Computed values

Task: estimate the r2SCAN meta-GGA result for Cr4ZnGaC2 (P-6m2) (remark: the magnetic order is undecided).
Answer: highest magnetic moment on any atom 2.00 μ_B, μ0M 0.06 T, magnitude of the spin polarisation of the Fermi-level density of states 34 % and energy advantage of parallel spin alignment over the best alternative arrangement -82 meV per magnetic atom

Task: estimate the derived from HSE06, and from the study of doping limits (r2SCAN+rVV10, against HSE06's band edges) result for MgHg3S4 (I-42m).
Answer: energy difference between the n-type and p-type doping limits 1.42 eV

Q: What does HSE06+D3 give for InAsSe (Pnma)?
A: The calculated energy gap is 1.1 eV.

Task: estimate the HSE06, as a correction to r2SCAN result for the (001) surface of Zn2GeO4 (P4122) (against: GaN).
Answer: HSE06 ionisation potential (IP) 7.28 eV and electron affinity (EA) from the HSE06 hybrid functional 3.55 eV